Task: estimate the SevenNet-l3i5 (machine-learned potential) result for SnHfPb4Sb2O13 [Cm, no. 8].
Answer: shear modulus (VRH average) 66.45 GPa, aggregate Young's modulus Y (VRH) 169.8 GPa, Γ-point frequency of the computational cell's topmost phonon branch 754.5 1/cm, ΔE_mix vs. Imm2 Pb4Hf2Sb2O13 and Imm2 Pb4Sn2Sb2O13 0.285 meV atom⁻¹, Voigt-Reuss-Hill Poisson ratio ν_VRH 0.278 and speed of sound (longitudinal, polycrystalline) 5.061 km s⁻¹

Q: What does MACE-MPA-0 (machine-learned potential) give for In3ScO6 [Pc, no. 7]?
A: The shear modulus (VRH average) is 69.34 GPa, the aggregate Young's modulus Y (VRH) is 181.9 GPa, the Γ-point frequency of the computational cell's topmost phonon branch is 581.0 1/cm, the ΔE_mix vs. Pbcn In2O3 and Pbcn Sc2O3 is 14.52 meV atom⁻¹, the Voigt-Reuss-Hill Poisson ratio ν_VRH is 0.312 and the speed of sound (longitudinal, polycrystalline) is 6.270 km s⁻¹.

Q: What does PET-MAD-S 1.6+D3(BJ) (machine-learned potential) give for CdCaI4 [P2/m, no. 10]?
A: The shear modulus (VRH average) is 8.38 GPa, the aggregate Young's modulus Y (VRH) is 21.13 GPa and the Voigt-Reuss-Hill Poisson ratio ν_VRH is 0.261.

Task: estimate the PET-OMat-S (machine-learned potential) result for GaAlNi8La2 [P-6m2, no. 187].
Answer: shear modulus (VRH average) 53.09 GPa, aggregate Young's modulus Y (VRH) 139.5 GPa, C11 182.8 GPa, C12 94.86 GPa, C13 81.63 GPa and C33 248.5 GPa

Q: What does PET-OMat-S (machine-learned potential) give for Al2Ga3P3As2 [Cm, no. 8]?
A: The shear modulus (VRH average) is 44.14 GPa, the aggregate Young's modulus Y (VRH) is 109.8 GPa, the Voigt-Reuss-Hill Poisson ratio ν_VRH is 0.244 and the empirically predicted hardness H_V is 6.666 GPa.

Q: What does MACE-MPA-0 (machine-learned potential) give for Ga3AlLa4O12 [R-3, no. 148]?
A: The shear modulus (VRH average) is 84.89 GPa, the aggregate Young's modulus Y (VRH) is 219.4 GPa, the Γ-point frequency of the computational cell's topmost phonon branch is 674.3 1/cm, the ΔE_mix vs. R-3c LaGaO3 and R-3c LaAlO3 is 3.650 meV atom⁻¹, the Voigt-Reuss-Hill Poisson ratio ν_VRH is 0.292 and the speed of sound (longitudinal, polycrystalline) is 6.490 km s⁻¹.

Task: estimate the PET-OMat-S (machine-learned potential) result for PtNi3Ge2Si2 [Pm, no. 6].
Answer: shear modulus (VRH average) 55.27 GPa, aggregate Young's modulus Y (VRH) 147.2 GPa, Γ-point frequency of the computational cell's topmost phonon branch 392.4 1/cm and ΔE_mix vs. P21/m Ni2GeSi and P21/m Pt2GeSi 3.404 meV atom⁻¹

Q: What does PET-MAD-S 1.6 (machine-learned potential) give for Nb2TiZrN4 [C2/m, no. 12]?
A: The shear modulus (VRH average) is 126.2 GPa and the aggregate Young's modulus Y (VRH) is 322.7 GPa.

Q: What does MACE-MPA-0 (machine-learned potential) give for RuMo2W3 [Amm2, no. 38]?
A: The shear modulus (VRH average) is 96.40 GPa, the aggregate Young's modulus Y (VRH) is 260.1 GPa, the Γ-point frequency of the computational cell's topmost phonon branch is 190.0 1/cm, the Voigt-Reuss-Hill Poisson ratio ν_VRH is 0.349, the speed of sound (longitudinal, polycrystalline) is 5.253 km s⁻¹ and the polycrystalline transverse sound velocity is 2.530 km s⁻¹.

Task: estimate the MACE-MPA-0 (machine-learned potential) result for Al3InC3 [P-6m2, no. 187].
Answer: shear modulus (VRH average) 44.23 GPa, aggregate Young's modulus Y (VRH) 119.9 GPa, C11 248.7 GPa, C12 133.1 GPa, C13 60.76 GPa and C33 246.9 GPa

Q: What does r2SCAN give for Zn3CdMg2O6 [P3m1, no. 156]?
A: The shear modulus (VRH average) is 78.38 GPa, the aggregate Young's modulus Y (VRH) is 204.5 GPa, the C11 is 290.1 GPa and the C12 is 120.9 GPa.

Task: estimate the SevenNet-l3i5 (machine-learned potential) result for In5P4As [R3m].
Answer: shear modulus (VRH average) 32.43 GPa, aggregate Young's modulus Y (VRH) 82.24 GPa, C11 105.1 GPa, C12 38.02 GPa, C13 33.53 GPa and C33 110.9 GPa

Q: What does MACE-MPA-0 (machine-learned potential) give for ErCsS4 [P4/nbm, no. 125] (remark: not the ground state)?
A: The shear modulus (VRH average) is 20.34 GPa, the aggregate Young's modulus Y (VRH) is 52.58 GPa, the C11 is 70.34 GPa, the C12 is 45.02 GPa, the C13 is 18.12 GPa and the C33 is 78.50 GPa.

Q: What does MACE-MPA-0 (machine-learned potential) give for Sn3Si4 [R3m, no. 160]?
A: The shear modulus (VRH average) is 26.21 GPa, the aggregate Young's modulus Y (VRH) is 69.84 GPa, the C11 is 104.1 GPa, the C12 is 51.56 GPa, the C13 is 48.43 GPa and the C33 is 119.8 GPa.

Task: estimate the PET-OMat-S (machine-learned potential) result for beta-Sn3N4.
Answer: shear modulus (VRH average) 29.68 GPa, aggregate Young's modulus Y (VRH) 81.66 GPa, C11 148.2 GPa, C12 99.36 GPa, C13 64.47 GPa and C33 240.3 GPa
Experimentally, Sn3N4 (γ, spinel, Fd-3m) has a shear modulus of 64 GPa (nanoindentation).

Q: What does PBE give for GaP?
A: The shear modulus (VRH average) is 51.97 GPa, the aggregate Young's modulus Y (VRH) is 127.5 GPa, the C11 is 127.8 GPa, the C12 is 52.67 GPa, the C44 is 64.61 GPa and the Voigt-Reuss-Hill Poisson ratio ν_VRH is 0.227.
As measured, it has a shear modulus of 56.5 GPa, a Young's modulus of 139 GPa (polycrystal, 298 K), a C11 of 141.2 GPa (zincblende, single crystal, 300 K, n-type, 1-8e16 cm-3), a C12 of 63 GPa (zincblende), a C44 of 70.33 GPa (single crystal, 300 K) and a Poisson's ratio of 0.31 (single crystal).

Task: estimate the PET-OMat-S (machine-learned potential) result for Li2Ga2AlSn [Cm].
Answer: shear modulus (VRH average) 17.82 GPa, aggregate Young's modulus Y (VRH) 46.93 GPa, Γ-point frequency of the computational cell's topmost phonon branch 289.0 1/cm, Voigt-Reuss-Hill Poisson ratio ν_VRH 0.317, speed of sound (longitudinal, polycrystalline) 3.986 km s⁻¹ and polycrystalline transverse sound velocity 2.063 km s⁻¹

Task: estimate the GFN1-xTB (tight binding) result for Al3GaIn2P6 [Cm, no. 8].
Answer: shear modulus (VRH average) 32.81 GPa, aggregate Young's modulus Y (VRH) 85.07 GPa, Γ-point frequency of the computational cell's topmost phonon branch 376.1 1/cm and ΔE_mix vs. R3m GaAlP2 and R3m InAlP2 -36.34 meV atom⁻¹

Task: estimate the PET-OMat-S (machine-learned potential) result for VTaC2 [P4/mmm].
Answer: shear modulus (VRH average) 190.3 GPa, aggregate Young's modulus Y (VRH) 471.1 GPa, C11 551.3 GPa, C12 208.9 GPa, C13 136.1 GPa and C33 630.3 GPa

Q: What does GFN1-xTB (tight binding) give for PtPdCo6Si8 [R3, no. 146]?
A: The shear modulus (VRH average) is 53.66 GPa, the aggregate Young's modulus Y (VRH) is 144.6 GPa, the C11 is 235.9 GPa, the C12 is 131.8 GPa, the C13 is 121.7 GPa and the C33 is 201.6 GPa.

Q: What does LDA give for rock salt ZnO?
A: The shear modulus (VRH average) is 94.60 GPa, the aggregate Young's modulus Y (VRH) is 248.5 GPa, the C11 is 336.5 GPa, the C12 is 164.8 GPa, the C44 is 101.0 GPa and the Voigt-Reuss-Hill Poisson ratio ν_VRH is 0.314.
Measurements on ZnO (P63mc) find a shear modulus of 44.2 GPa and a Young's modulus of 123.5 GPa (bulk reference value, conventional grain size). Measurements on ZnO (hexagonal, P63mc) find a Poisson's ratio of 0.358 (polycrystal, 293 K).

Q: What does MACE-MPA-0 (machine-learned potential) give for cubic perovskite SrNbO3 [Pm-3m]?
A: The shear modulus (VRH average) is 75.73 GPa, the aggregate Young's modulus Y (VRH) is 198.2 GPa, the C11 is 337.7 GPa, the C12 is 89.84 GPa, the C44 is 53.85 GPa and the Voigt-Reuss-Hill Poisson ratio ν_VRH is 0.308.

Task: estimate the PET-OMat-S+D3(BJ) (machine-learned potential) result for Al3InAsSb3 [R3m, no. 160].
Answer: shear modulus (VRH average) 25.44 GPa, aggregate Young's modulus Y (VRH) 65.64 GPa, C11 88.79 GPa, C12 34.13 GPa, C13 30.53 GPa and C33 101.9 GPa

Q: What does EAM (force field) give for Fe3Ag [Pm-3m]?
A: The shear modulus (VRH average) is 42.30 GPa, the aggregate Young's modulus Y (VRH) is 112.8 GPa, the Γ-point frequency of the computational cell's topmost phonon branch is 223.9 1/cm, the mixing enthalpy (reference states: Ag and Fe, both in space group Fm-3m) is 13.85 meV atom⁻¹, the Voigt-Reuss-Hill Poisson ratio ν_VRH is 0.333 and the speed of sound (longitudinal, polycrystalline) is 4.508 km s⁻¹.